Simulation summary

## the aqueous equilibrium [Mg(H2O)6]²⁺ + NH3 ⇌ [Mg(NH3)(H2O)5]²⁺ + H2O
PBE0-D3(BJ)/SMD//B3LYP-D4 with 12 explicit outer waters results
remark: the same calculation in ωB97M-V/SMD missed its lab check; the method's mean absolute error on like measurements is 2.2 log units
log10 of the association constant at 25 °C: 2.1

## Co$_{6}$LiGe$_{6}$ (space group P6/mmm), r2SCAN structure
GGA-PBEsol results
specific Sharvin conductance, (0001) plane: 0.795 ×10¹⁵ S/m²
specific Sharvin conductance, (10$\bar{1}$0) plane: 0.273 ×10¹⁵ S/m²
specific Sharvin conductance, (11$\bar{2}$0) plane: 0.275 ×10¹⁵ S/m²
specific Sharvin conductance, (10$\bar{1}$1) plane: 0.483 ×10¹⁵ S/m²

## N penetration into Mo(110), 1.8 N atoms/nm², from its most stable site on the surface to that up to 2.15 Å deep
r2SCAN+rVV10 on rescaled rev-vdW-DF2 geometries results
overall electronic energy barrier (w/o ZPVE): 2.14 eV

## amorphous InGaO_x (In/Ga = 3/1), Ga atom (bonded to 4 O; 3.39 Å from the defect) at an O vacancy holding one H (charge +1; as H on metal; the missing O was bonded to 3 In and 1 Ga; nearest metals Ga at 1.7 Å, In at 2.2 Å, In at 2.5 Å, Ga at 3.3 Å and In at 3.4 Å)
r²SCAN results
remark: not checked against measurements; a learned potential made the glass; without the cell's charged background, about 0.2 eV higher per unit of positive charge; with the core hole its sign may differ
Ga 1s XPS binding energy shift (initial-state approximation) referenced to the mean of all Ga sites in the defect-free film: 0.02 eV
defect-induced initial-state shift in the Ga 1s binding energy of the same atom: -0.24 eV

## unimolecular decomposition of MnI(CO)5(g) to Mn(CO)5(g) and I(g)
B2GP-PLYP-D3(BJ)//ωB97X-D3(BJ) results
remark: not checked against measurements
BDE at 0 K: 1.77 eV

## TS of the ligand exchange TaI$_{5}$(g) + Al(C$_{2}$H$_{5}$)$_{3}$(g) → Ta(C$_{2}$H$_{5}$)I$_{4}$(g) + Al(C$_{2}$H$_{5}$)$_{2}$I(g), singlet path
ωB97X-D3(BJ) results
d(Al–I) of the forming bond: 2.77 Å
Mayer bond order of the forming Al-I bond: 0.51

## the aqueous equilibrium [Al(H2O)6]³⁺ ⇌ [Al(OH)(H2O)5]²⁺ + H⁺
ωB97M-V/SMD//B3LYP-D4 with 12 explicit outer waters results
remark: this method missed its lab check; the method's mean absolute error on like measurements is 1.6 log units
−log₁₀ K$_{a}$ (T = 25 °C): 3.7
standard-state reaction Gibbs free energy (25 °C): 21.0 kJ mol⁻¹

## CH$_{2}$_ads on cobalt (0001)
rev-vdW-DF2 results
sum of net atomic Bader charges over the adsorbate: -0.47 e
ΔΦ (after minus before adsorption) at one adsorbate per 0.85 nm²: -0.30 eV
ω$_{max}$ of the adsorbate (harmonic): 2966 cm^-1

## V_O in amorphous In-Ga-Zn-O (In:Ga:Zn = 5:1:6 at. ratio), mean over 8 sites with 2 In + 2 Zn around the O site
HSE results
remark: a learned potential made the glass; not checked against measurements
lowest single-hop barrier, charge +2, vacancy moving: 0.56 eV

## second transition state in the aqueous oxidation of the Si-Si bond of SiH2-SiH2 in the ring SiH2(SiH2)5 (a cluster model of amorphous silicon) by HO2⁻, 3 further explicit waters, etchant at 1 mol/L, multistep oxidation; at this point: Si-O forms, Si-Si breaks, O-O breaks and H transfer
ωB97M-V/SMD//B3LYP-D4 results
WBI of the Si–Si bond to the leaving group: 0.62
central Si atomic charge (IAO): 0.60 e
IAO charge on the leaving Si: 0.09 e

## Sb-doped m-ZrO$_{2}$ (P21/c), 18.8 cat% Sb, with 4.69% compensating O vacancies, stress-free, one quasi-random Zr26Sb6O61 cell
GGA-PBEsol results
remark: not checked against measurements
theoretical energy band gap (counting any defect levels): 1.8 eV

## gaseous WCl4(NH2)⁻, anion of: amidotetrachlorotungsten
ωB97M-V//ωB97X-D3(BJ) results
2S+1 (ground state): 3